Computed values

Q: What does r2SCAN+rVV10 give for the band of the symmetric C-H stretch of CH2 bonded to C and N (mixed with the symmetric C-H stretch of CH3 bonded to C; 2 modes per cell) at the reacting site after the step O-SiMe3* + SiH2(NEt2)2 → O-SiH2(NEt2)* + SiMe3(NEt2) (earlier: SiMe3(NMe2) binds at O-H and loses NMe2 as HNMe2) on α-cristobalite SiO2(101) with 4.9 single silanols per nm² (1.6 nm² cell) (remark: the product may have lower forms)?
A: The average length of the stretching bonds is 1.097 Å, the bond-projected interatomic force constant in Cartesian coordinates is 28.6 eV/Å² and the relative contribution of the named vibration to the band is 73 %.